Computed values

Formula & Space group & Case & Functional & Remark & Result \\
\hline
BaMgCu2 & R-3m & - & PBEsol & - & electronic density of states near the Fermi level (within about 0.2 eV) 0.565 states/eV per atom; mean Fermi speed 5.249 10⁵ m/s; G_H 16.13 GPa; E_Hill 42.71 GPa; c11 78.62 GPa; c12 43.89 GPa \\
Ag2Sn & - & slab model of the (100) surface, ~7 Å thick, outermost Sn replaced by Zr & LDA & doubtful & electronic density of states near the Fermi level (within about 0.2 eV) 0.800 states/eV per atom \\
AmClO (101) surface & P4/nmm & 6.8 Å thin film & PBEsol & doubtful & electronic density of states near the Fermi level (within about 0.2 eV) 1.227 states/eV per atom; spin polarization near E_F 100 % \\
Pd2AuCuSn4 & P-3m1 & (10-10) surface, 10.7 Å film & HSE06 & - & electronic density of states near the Fermi level (within about 0.2 eV) 0.411 states/eV per atom \\
AgIn4Zr5 (101) surface & P4/mmm & 9.2 Å thin film & PBEsol & - & electronic density of states near the Fermi level (within about 0.2 eV) 0.928 states/eV per atom \\
TaAlSi & - & (0001) film, about 11 Å thick, with Ga for the outermost Al & HSE06 & - & electronic density of states near the Fermi level (within about 0.2 eV) 0.274 states/eV per atom \\
Pd6Zn2B & - & (111) film, about 9 Å thick (on the ordered crystal's own axes), with Ni for the outermost Pd & v2-sregTM & doubtful & electronic density of states near the Fermi level (within about 0.2 eV) 0.729 states/eV per atom \\
BaCrS2 & P4/nmm & - & PBEsol & - & electronic density of states near the Fermi level (within about 0.2 eV) 0.153 states/eV per atom; spin polarization near E_F 56.72 %; highest spin moment of any atom 3.206 Bohr magnetons \\
Cu5Ta (101) surface & P4/mmm & 5.2 Å thin film & HSE06 & - & electronic density of states near the Fermi level (within about 0.2 eV) 0.494 states/eV per atom \\
Ta4NbMo5 & P4/mmm & - & PBEsol & - & electronic density of states near the Fermi level (within about 0.2 eV) 0.659 states/eV per atom \\
Sc5Si2Te2 (100) surface & Cmce & 14.2 Å thin film & PBEsol & - & electronic density of states near the Fermi level (within about 0.2 eV) 1.046 states/eV per atom \\
MgV2Ir3 & P4/mmm & - & OFR2 & - & electronic density of states near the Fermi level (within about 0.2 eV) 0.940 states/eV per atom \\
Cu3Pt4Sn (100) surface & I4/mmm & 4.0 Å thin film & r2SCAN & - & electronic density of states near the Fermi level (within about 0.2 eV) 0.531 states/eV per atom \\
CuSrZn3 (100) surface & Cmcm & 12.0 Å thin film & HSEsol & - & electronic density of states near the Fermi level (within about 0.2 eV) 0.522 states/eV per atom \\
Ag2GeSiSr & I4mm & - & HSE06 & - & electronic density of states near the Fermi level (within about 0.2 eV) 0.255 states/eV per atom \\
Fe2PtNi & R-3m & (11-20) surface, 3.9 Å film & PBEsol & - & electronic density of states near the Fermi level (within about 0.2 eV) 1.137 states/eV per atom; spin polarization near E_F -60.71 %; highest spin moment of any atom 2.964 Bohr magnetons \\
Au2Cu2Sn & P4/mbm & - & SG4 & - & electronic density of states near the Fermi level (within about 0.2 eV) 0.246 states/eV per atom \\
Pt2TiZn2 (100) surface & C2/m & 9.2 Å thin film & vdW-DF-C09 & - & electronic density of states near the Fermi level (within about 0.2 eV) 0.715 states/eV per atom \\
Y2Nb2C3 & C2/m & (001) surface, 10.9 Å film & HSE06 & - & electronic density of states near the Fermi level (within about 0.2 eV) 0.259 states/eV per atom \\
HfZr4Zn & P4/mmm & (101) surface, 12.2 Å film & r2SCAN+SOC & - & electronic density of states near the Fermi level (within about 0.2 eV) 1.250 states/eV per atom \\
CuMo4Nb5 & P4/mmm & - & LDA & - & electronic density of states near the Fermi level (within about 0.2 eV) 0.761 states/eV per atom \\
Ta4WC5 & I4/mmm & (110) surface, 8.8 Å film & r2SCAN+SOC & - & electronic density of states near the Fermi level (within about 0.2 eV) 0.359 states/eV per atom \\
In3Ru & - & slab model of the (100) surface, ~10 Å thick, outermost In replaced by Tl & r2SCAN & - & electronic density of states near the Fermi level (within about 0.2 eV) 0.457 states/eV per atom; spin polarization near E_F 17.45 %; highest spin moment of any atom 1.195 Bohr magnetons \\
Ge2HfNi3 (10-10) surface & P6_3/mmc & 3.5 Å thin film & HSE06 & - & electronic density of states near the Fermi level (within about 0.2 eV) 0.581 states/eV per atom \\